compound & symmetry & theory & result \\
\hline
RhIrCuGa & F$\bar{4}$3m, No. 216 & r²SCAN & interband ε2 (3 eV) 13; interband ε2 (5 eV) 6.6 \\
NbBeBi & Cmcm, No. 63 & r²SCAN+rVV10 & interband ε2 (0.5 eV) 31; interband ε2 (0.75 eV) 30; interband ε2 (1 eV) 25; interband ε2 (1.25 eV) 17; interband ε2 (1.5 eV) 17; interband ε2 (2 eV) 19 \\
MnRh$_3$Al$_2$ & P$\bar{3}$m1, No. 164 & r²SCAN & interband ε2 (3 eV) 12; interband ε2 (5 eV) 6.6 \\
Sr$_5$Nb$_5$O$_{17}$ & Pnnm, No. 58 & r²SCAN & interband ε2 (3 eV) 0.01; interband ε2 (5 eV) 4.9 \\
Nb$_3$B$_2$As & P6$_3$/mmc, No. 194 & r²SCAN & interband ε2 (0.5 eV) 52; interband ε2 (0.75 eV) 49; interband ε2 (1 eV) 38; interband ε2 (1.25 eV) 28; interband ε2 (1.5 eV) 22; interband ε2 (2 eV) 20 \\
La5Ni2Ge5 & C2/m & r²SCAN & interband ε2 (0.5 eV) 53; interband ε2 (0.75 eV) 42; interband ε2 (1 eV) 35; interband ε2 (1.25 eV) 26; interband ε2 (1.5 eV) 19; interband ε2 (2 eV) 16 \\
Pr$_{12}$Re$_5$C$_{15}$ & P$\bar{6}$2m, No. 189 & r²SCAN & interband ε2 (3 eV) 16; interband ε2 (5 eV) 8.6 \\
La$_3$Fe$_2$Si$_2$N$_3$ & I4/mmm, No. 139 & r²SCAN & interband ε2 (0.5 eV) 13; interband ε2 (0.75 eV) 7.1; interband ε2 (1 eV) 6.7; interband ε2 (1.25 eV) 7.7; interband ε2 (1.5 eV) 9.7; interband ε2 (2 eV) 8.4 \\
In6GaBi2 & C2/m & r²SCAN+rVV10 & interband ε2 (0.5 eV) 215; interband ε2 (0.75 eV) 112; interband ε2 (1 eV) 68; interband ε2 (1.25 eV) 53; interband ε2 (1.5 eV) 45; interband ε2 (2 eV) 23 \\
Ca$_2$CuGa$_6$ & P$\bar{3}$m1, No. 164 & r²SCAN & interband ε2 (0.5 eV) 96; interband ε2 (0.75 eV) 70; interband ε2 (1 eV) 56; interband ε2 (1.25 eV) 41; interband ε2 (1.5 eV) 31; interband ε2 (2 eV) 18 \\
CuZn$_5$ & Pmma, No. 51 & r²SCAN & interband ε2 (0.5 eV) 61; interband ε2 (0.75 eV) 19; interband ε2 (1 eV) 7.4; interband ε2 (1.25 eV) 5.6; interband ε2 (1.5 eV) 15; interband ε2 (2 eV) 44 \\
In2Sn5Bi2 & C2/m & r²SCAN+rVV10 & interband ε2 (0.5 eV) 221; interband ε2 (0.75 eV) 127; interband ε2 (1 eV) 78; interband ε2 (1.25 eV) 49; interband ε2 (1.5 eV) 38; interband ε2 (2 eV) 31 \\